First-principles data

amorphous MoO₃ with an OH density of 4.1 nm⁻², as a model of native Mo oxide, bis(ethylcyclopentadienyl)ruthenium adsorbed on a full inhibitor layer of 3-hexyne (bound by hexyne + H* → C6H11*; 2.7 per nm²), less one molecule per cell,, cell footprint 1.46 nm² by transition-state theory on HSE06-D3(BJ)//r²SCAN+rVV10 (remark: not checked against measurements; one patch of a glass that a learned potential made; with estimated vibrations) => Arrhenius activation energy of molecular desorption (250 °C) 0.73 eV, log10 of the rate constant of molecular desorption in s⁻¹ (150 °C) 9.5, log10 of the rate constant of molecular desorption in s⁻¹ (250 °C) 11.2, log10 of the rate constant of molecular desorption in s⁻¹ (350 °C) 12.3
OH-terminated amorphous HfO₂ (6.7 OH nm⁻²), (cyclopentadienyl)tris(dimethylamido)zirconium adsorbed on a full inhibitor layer of aniline (bound by aniline + OH* → C6H6N* + H2O; 4.2 per nm²), at a gas pressure of 10 Pa, in a 1.19 nm² simulation cell by transition-state theory on optB88-vdW//r²SCAN+rVV10 (remark: not checked against measurements; one patch of a glass that a learned potential made; with estimated vibrations) => log10 of the equilibrium fractional coverage by the intact molecule, ignoring reactions (250 °C) -6.8
clean ruthenium (0001) surface, reaction HfCp(NMe2)3 → C11H22HfN3* + H* (by C-H scission; HfCp(NMe2)3 = (cyclopentadienyl)tris(dimethylamido)hafnium) at a full inhibitor layer of butyltrihydroxysilane (bound by Si(nBu)(OH)3 → SiC4H11O3* + ½ H2; 5.1 per nm²), at a gas pressure of 10 Pa, in a 1.57 nm² simulation cell by transition-state theory on optB88-vdW//r²SCAN+rVV10 (remark: not checked against measurements; from a constrained structure, not a true saddle; the final products' energy is unknown; with estimated vibrations) => log10 of the net rate per site in s⁻¹, ignoring competing reactions (150 °C) -77.5, log10 of the net rate per site in s⁻¹, ignoring competing reactions (250 °C) -64.0, log10 of the net rate per site in s⁻¹, ignoring competing reactions (350 °C) -54.9
bare Cu(111), reaction CoCp(CO)2 → Co(CO)2* + C5H5* (CoCp(CO)2 = dicarbonyl(cyclopentadienyl)cobalt) at a full inhibitor layer of aniline (bound by aniline → C6H6N* + ½ H2; 5.4 per nm²), 1.48 nm² cell, gas at 10 Pa by transition-state theory on r²SCAN+rVV10 (remark: not checked against measurements; a surface atom is drawn up, over an unknown barrier; from a constrained structure, not a true saddle; its electronic state is in doubt; the final products' energy is unknown; with estimated vibrations) => log10 of the net rate per site in s⁻¹, ignoring competing reactions (150 °C) -35.5, log10 of the net rate per site in s⁻¹, ignoring competing reactions (250 °C) -28.8, log10 of the net rate per site in s⁻¹, ignoring competing reactions (350 °C) -24.3
clean tungsten (110) surface, MoO2Br2 adsorbed on a full inhibitor layer of (dimethylamino)trimethylsilane (bound by SiMe3(NMe2) → SiC5H14N* + ½ H2; 2.0 per nm²), less one molecule per cell,, cell footprint 1.48 nm² by rev-vdW-DF2//r²SCAN+rVV10 (remark: not checked against measurements) => molecular adsorption energy (negative if bound) -4.63 eV
TiN(111) covered by a complete O layer continuing the N sublattice, with H on one third of the O atoms, reaction Ru(C6H6)(chd) → C12H13Ru* + H* (by C-H scission; Ru(C6H6)(chd) = (benzene)(1,3-cyclohexadiene)ruthenium), at a gas pressure of 10 Pa, in a 0.93 nm² simulation cell by transition-state theory on r²SCAN+rVV10 (remark: this method missed its lab check on sticking probabilities; a higher saddle may lie on the way; a structure isn't fully relaxed; other bonds change too; with estimated vibrations) => log10 of the prefactor of the reaction from the adsorbed state in s⁻¹ (250 °C) 13.3, log10 of the rate constant of the reaction from the adsorbed state in s⁻¹ (250 °C) -15.8
OH-terminated amorphous SiO₂ (4.1 OH nm⁻²), dicarbonyl(cyclopentadienyl)cobalt adsorbed on a full inhibitor layer of bis(dimethylamino)dimethylsilane (bound by SiMe2(NMe2)2 + H* → SiC4H12N* + C2H7N; 2.1 per nm²), less one molecule per cell,, cell footprint 1.45 nm² by transition-state theory on HSE06-D3(BJ)//r²SCAN+rVV10 (remark: not checked against measurements; one patch of a glass that a learned potential made; the reference layer relaxed to a lower form; the slab has a lower form; with estimated vibrations) => Arrhenius activation energy of molecular desorption (250 °C) 0.58 eV, log10 of the rate constant of molecular desorption in s⁻¹ (150 °C) 10.3, log10 of the rate constant of molecular desorption in s⁻¹ (250 °C) 11.6, log10 of the rate constant of molecular desorption in s⁻¹ (350 °C) 12.5
amorphous Si3N4 with 4.3 NH2 and 4.3 NH per nm², reaction N-H* + Hf(NMe2)4 → N-Hf(NMe2)3* + HNMe2 (Hf(NMe2)4 = tetrakis(dimethylamido)hafnium) at a full inhibitor layer of pinacolborane (bound by HBpin + H* → BC6H12O2* + H2; 1.7 per nm²), less one molecule per cell,, 1.16 nm² cell, gas at 10 Pa by transition-state theory on ωB97M-V//r²SCAN+rVV10 (remark: not checked against measurements; its edge-sharing tetrahedra may be unusually reactive; one patch of a glass that a learned potential made; the slab has a lower form; with estimated vibrations) => log10 of the reverse rate constant in s⁻¹ (250 °C) 10.4, log10 of the reaction probability per collision (250 °C) -0.6
Si(100)-(2×1), with one NH2 and one H on each dimer, and every NH2 on the same side of the row, MoO2Cl2 adsorbed on a full inhibitor layer of butanethiol (bound by BuSH + NH2* → C4H9S* + NH3; 3.4 per nm²), less one molecule per cell,, 1.18 nm² cell by transition-state theory on rev-vdW-DF2//r²SCAN+rVV10 (remark: not checked against measurements; with estimated vibrations) => Arrhenius activation energy of molecular desorption (400 °C) 1.00 eV, log10 of the rate constant of molecular desorption in s⁻¹ (250 °C) 6.5, log10 of the rate constant of molecular desorption in s⁻¹ (400 °C) 8.7, log10 of the rate constant of molecular desorption in s⁻¹ (550 °C) 10.0